compound, space group, case, theory, remark, result
Mn2SSe, P3m1, +1.6% biaxial strain in the (10-10) plane, TPSS, not the ground state; doubtful, density of states within about 0.2 eV of the Fermi level 0.160 states/eV per atom; spin polarisation near the Fermi level -29.97 %
La2CoHfO6, "Fm-3m, No. 225", -, DFT (PBE), "not the ground state; doubtful: the run may have ended in a false, metastable or unconverged electronic or spin state", density of states within about 0.2 eV of the Fermi level 0.548 states/eV per atom; spin polarisation near the Fermi level -83.13 %; largest spin moment on one atom 2.491 μB
HfTi2N3, "P-3m1, No. 164", "uniaxially strained by -1.5% along [0001], zero transverse strain", DFT (PBEsol), -, "density of states within about 0.2 eV of the Fermi level 0.340 states/eV per atom; energy relative to the unstrained cell 3.632 meV/atom; uniaxial stress, positive in tension -7.604 GPa"
CrMoS6, "P4/mmm, No. 123", at p = 4 GPa, vdW-DF-C09, doubtful, density of states within about 0.2 eV of the Fermi level 0.958 states/eV per atom
CoNiSnSi, "P4mm, No. 99", "-1.5% equibiaxial strain in (001), other strain components zero", PBEsol+SOC, doubtful, density of states within about 0.2 eV of the Fermi level 0.513 states/eV per atom
SrMnSi, P4/nmm, -, r2SCAN meta-GGA, -, density of states within about 0.2 eV of the Fermi level 0.518 states/eV per atom; spin polarisation near the Fermi level -31.69 %; largest spin moment on one atom 2.544 μB
Sr2CuO2I2, -, isolated sheet, DFT (PBE), doubtful, density of states within about 0.2 eV of the Fermi level 0.136 states/eV per atom
CsCl-type NiGa, -, -, PW91, -, "density of states within about 0.2 eV of the Fermi level 0.447 states/eV per atom; mean Fermi velocity 6.847 10⁵ m/s; Drude plasma energy (mean over directions) 7.094 eV; resistivity times mean free path, ρλ (mean over directions) 7.203 10⁻¹⁶ Ω m²"
Ti4In2CO, "P-3m1, No. 164", "-1.5% equibiaxial strain in (0001), other strain components zero", DFT-LDA, -, density of states within about 0.2 eV of the Fermi level 0.513 states/eV per atom
L11 NiCu, R-3m, -, DFT (PBE), doubtful, density of states within about 0.2 eV of the Fermi level 0.879 states/eV per atom; spin polarisation near the Fermi level -29.68 %; largest spin moment on one atom 0.216 μB
ordered W0.2Mo0.8C, "Amm2, No. 38", "+1.6% equibiaxial strain in (001), other strain components zero", DFT (PBEsol), -, "density of states within about 0.2 eV of the Fermi level 0.209 states/eV per atom; energy relative to the unstrained cell 15.12 meV/atom; mean in-plane stress, positive in tension 14.37 GPa"
YAuSb2, P4/nmm, -, DFT (PBE), -, density of states within about 0.2 eV of the Fermi level 0.321 states/eV per atom
Zr2TlC MAX phase, -, -, DFT (PBEsol), -, density of states within about 0.2 eV of the Fermi level 0.289 states/eV per atom
CaF2-type PtAl2, -, -, WC, -, density of states within about 0.2 eV of the Fermi level 0.390 states/eV per atom; mean Fermi velocity 9.975 10⁵ m/s
ordered Si0.5Sn0.5, "Pmma, No. 51", -, r2SCAN meta-GGA, doubtful, density of states within about 0.2 eV of the Fermi level 0.035 states/eV per atom
Ta2Nb2OSe7, -, isolated sheet, DFT (PBE), -, density of states within about 0.2 eV of the Fermi level 0.449 states/eV per atom
Ga-I, -, +2% uniaxial deformation along [010], r2SCAN meta-GGA, -, "density of states within about 0.2 eV of the Fermi level 0.149 states/eV per atom; energy relative to the unstrained cell 3.012 meV/atom; uniaxial stress, positive in tension 2.663 GPa"
Pb2RuTiO6, "I4/m, No. 87", -, DFT (PBE), -, density of states within about 0.2 eV of the Fermi level 0.275 states/eV per atom; spin polarisation near the Fermi level -72.65 %; largest spin moment on one atom 1.346 μB
ordered Sn0.25Si0.25Ge0.5, "R3m, No. 160", biaxially strained by +2.4% in the (0001) plane, LAK, -, density of states within about 0.2 eV of the Fermi level 0.028 states/eV per atom
GeGa2S4, "R-3m, No. 166", -, rev-vdW-DF2, -, density of states within about 0.2 eV of the Fermi level 0.145 states/eV per atom
CoPtGeSi, Pm, -, r2SCAN meta-GGA, -, density of states within about 0.2 eV of the Fermi level 0.176 states/eV per atom
LiGaSSe, P3m1, +2% biaxial strain in the (0001) plane, r2SCAN+rVV10, -, density of states within about 0.2 eV of the Fermi level 0.145 states/eV per atom
Al2Te3, -, isolated sheet, optB88-vdW, -, density of states within about 0.2 eV of the Fermi level 0.232 states/eV per atom
FePdNi2, "R3m, No. 160", -, DFT-LDA, -, density of states within about 0.2 eV of the Fermi level 1.222 states/eV per atom; mean Fermi velocity 2.633 10⁵ m/s; spin polarisation near the Fermi level -66.84 %; largest spin moment on one atom 2.654 μB